compound; space group; functional; elastic constant C33 [GPa]; elastic constant C44 [GPa]; Poisson's ratio (Hill average); longitudinal speed of sound in a polycrystal [km/s]; transverse speed of sound in a polycrystal [km/s]; elastic Debye temperature [K]; experiment
B6 Hf2 Mg1; P6/mmm; DFT-PBEsol; 439.3; 202.0; 0.142; 7.738; 4.999; 767.4; -
paraelectric LiNbO3; R-3c; DFT (r2SCAN); 283.0; 112.9; 0.235; 8.005; 4.711; 707.2; LiNbO3 (R3c): Poisson's ratio 0.25, longitudinal speed of sound 6570 m/s, transverse speed of sound 3600 m/s (single crystal, quasi-shear wave, about 5 deg from Z axis in Y-Z plane), Debye temperature 583 K (4 to 10 K, calorimetric, niobium-rich crystal, heat capacity)